compound & case & theory & remark & result \\
\hline
amorphous InGaO_x (In/Ga = 1/1) & O atom (bonded to 2 In and 1 Ga; 2.35 Å from the defect) at interstitial H (charge +1; as a hydroxyl; nearest metals Ga at 2.5 Å, Ga at 2.6 Å, In at 2.7 Å, In at 3.0 Å and In at 3.0 Å) & LAK on r2SCAN geometries & such values missed their lab check; a learned potential made the glass & nuclear quadrupole coupling constant C_Q of ¹⁷O 3.04 MHz \\
amorphous InGaO_x (In/Ga = 3/1) & O atom (bonded to 3 In and 1 Ga at 1.87 to 2.32 Å), defect-free, melt-quenched sample 4 & r2SCAN with semicore states & such values missed their lab check; a learned potential made the glass & nuclear quadrupole coupling constant C_Q of ¹⁷O 2.12 MHz \\
a-In–Ga–Zn–O with cation ratio In:Ga:Zn = 1:2:1 & O atom (bonded to 1 In and 2 Ga at 1.82 to 2.26 Å), defect-free, melt-quenched sample 1 & HSE06 on r2SCAN geometries & such values missed their lab check; a learned potential made the glass & nuclear quadrupole coupling constant C_Q of ¹⁷O 5.85 MHz \\
a-In–Ga–Zn–O with cation ratio In:Ga:Zn = 1:3:6 & O atom (bonded to 2 Ga and 2 Zn at 1.89 to 2.11 Å), defect-free, melt-quenched sample 1 & r²SCAN & such values missed their lab check; a learned potential made the glass & nuclear quadrupole coupling constant C_Q of ¹⁷O -2.59 MHz; asymmetry parameter of the nuclear quadrupole interaction 0.34 \\
amorphous form of InGaZnO4 & O atom (bonded to 2 In and 1 Zn at 1.95 to 2.12 Å), defect-free, melt-quenched sample 2 & HSE06 on r2SCAN geometries & such values missed their lab check; a learned potential made the glass & nuclear quadrupole coupling constant C_Q of ¹⁷O 4.92 MHz \\
amorphous InZnO_x (In/Zn = 2/1) & O atom (bonded to 3 In; 2.70 Å from the defect) at an O vacancy (charge 0; the missing O was bonded to 3 In and 1 Zn; nearest metals In at 1.7 Å, Zn at 1.8 Å, In at 2.2 Å, In at 3.0 Å and In at 3.3 Å) & LAK on r2SCAN geometries & such values missed their lab check; a learned potential made the glass; it may ionize in a larger cell & nuclear quadrupole coupling constant C_Q of ¹⁷O -3.08 MHz \\
a-In–Ga–Zn–O with cation ratio In:Ga:Zn = 10:1:1 & O atom (bonded to 4 In; 3.06 Å from the defect) at an O vacancy (charge +2; the missing O was bonded to 3 In and 1 Zn; nearest metals In at 2.5 Å, In at 2.5 Å, In at 2.6 Å, Zn at 2.7 Å and In at 3.3 Å) & HSE06 on r2SCAN geometries & such values missed their lab check; a learned potential made the glass & nuclear quadrupole coupling constant C_Q of ¹⁷O -2.48 MHz \\
amorphous InZnO_x (In/Zn = 1/1) & O atom (bonded to 1 In and 3 Zn; 3.76 Å from the defect) at interstitial H (charge -1; as H on metal; nearest metals In at 1.8 Å, Zn at 1.9 Å, In at 2.5 Å, In at 2.8 Å and Zn at 2.8 Å) & LAK on r2SCAN geometries & such values missed their lab check; a learned potential made the glass; usually not the lowest form at this charge & nuclear quadrupole coupling constant C_Q of ¹⁷O -1.53 MHz \\